RhCo3Al4 in P4/mmm, tetragonal; WC; density of states within about 0.4 eV of the Fermi level: 0.457 states/eV per atom
TaNbO5 in Cm, monoclinic; HSE (remark: doubtful: two programs disagree under PBEsol); lattice constant a: 8.533 Å
Rb2PdF3Br(110) surface in Amm2, orthorhombic, t_film = 3.6 Å; HSE (remark: doubtful: the cells may differ in a second way, such as a distortion that only some of them made, so their differences needn't come from the stated change); surface energy: 0.11 J/m²
In2SeS, sheet; rSCAN (remark: doubtful: it includes the strain energy of another functional's geometry); energy of mixing from InSe and InS as such sheets: 1.975 meV/atom
Mg4Ga2N(110) surface in I4_1/amd, tetragonal, t_film = 7.5 Å; HSE (remark: doubtful: it includes the strain energy of another functional's geometry); surface energy: 1.26 J/m²
In3Ga2AsSb4 in Imm2, (100) surface, 6.7 Å film; r²SCAN+D4; electron affinity: 4.48 eV
SnPb3HgSe5 in Cm, monoclinic; HSE (remark: doubtful: the cells may differ in a second way, such as a distortion that only some of them made, so their differences needn't come from the stated change); computed band gap: 0.61 eV
LiYMo3O8 in P3m1, trigonal, neutral O vacancy defect (next to 1 Li), periodic cell with 26 atoms; GGA-PBEsol; density of states within about 0.4 eV of the Fermi level: 0.076 states/eV per atom
RbIrPoO6(11-20) surface in P312, trigonal, t_film = 5.5 Å; r²SCAN; ionization energy: 5.88 eV
Sc2Zn2O5 in P-3m1, trigonal; GGA-PBEsol; lowest optical phonon at the zone centre (negative if imaginary): 50.74 cm⁻¹
InAl2BAs4 in R3m, rhombohedral, neutral B vacancy defect, 32-atom cell, chemical potentials of the pure elements; MACE-MPA-0 (machine-learned potential); formation energy: -1.42 eV
NiAuSn4(001) surface in P2_1/c, monoclinic, t_film = 13.2 Å; LDA (remark: doubtful); density of states within about 0.2 eV of the Fermi level: 0.562 states/eV per atom
Pd4Te(110) surface in P-42_1c, tetragonal, t_film = 7.6 Å; r²SCAN+SOC; density of states within about 0.2 eV of the Fermi level: 0.673 states/eV per atom
NaCaCoH6(110) surface in F-43m, cubic, t_film = 7.3 Å; HSE; ionization energy: 6.45 eV
CsCrTe2 in C2/m; MACE-MPA-0 (machine-learned potential); shear modulus (Hill average): 20.22 GPa; Young's modulus (Hill average): 50.71 GPa; Poisson's ratio (Hill average): 0.254; longitudinal speed of sound in a polycrystal: 3.360 km/s; transverse speed of sound in a polycrystal: 1.929 km/s; elastic Debye temperature: 197.6 K
PtSi2 in Pnnm, orthorhombic, Sn incorporated on the Pt sublattice, sublattice concentration 1/8; optB88-vdW (remark: doubtful: it includes the strain energy of another functional's geometry); substitution energy: 2.30 eV
Li2BaMg2Si2 in R-3m, rhombohedral; HSE (remark: doubtful: it includes the strain energy of another functional's geometry); formation energy: -0.36 eV per atom
NbMo2(001) surface in I4/mmm, tetragonal, t_film = 9.5 Å; LDA; density of states within about 0.2 eV of the Fermi level: 1.649 states/eV per atom
Sn2GeSi3N8 in Cc; GGA-PBEsol (remark: doubtful); hole mass (harmonic mean over directions): 1.484 m_e
Ti2VC in P63/mmc, (11-20) surface, 4.4 Å film; HSE (remark: doubtful: it includes the strain energy of another functional's geometry); surface energy: 2.30 J/m²
1T-titanium(IV) selenide in P-3m1, trigonal, Ir incorporated on the Ti sublattice, sublattice concentration 1/9; r²SCAN (remark: doubtful: it includes the strain energy of another functional's geometry); substitution energy: 3.06 eV
Nb2Ru(10-10) surface in P-3m1, trigonal, t_film = 3.9 Å; GGA-PBEsol; density of states within about 0.2 eV of the Fermi level: 1.321 states/eV per atom
HfZr2S2Te4 in Cm, monoclinic; rev-vdW-DF2; volume: 27.8 Å³ per atom
TaCoNiAl(110) surface in F-43m, cubic, t_film = 4.2 Å; GGA-PBEsol; surface energy: 2.24 J/m²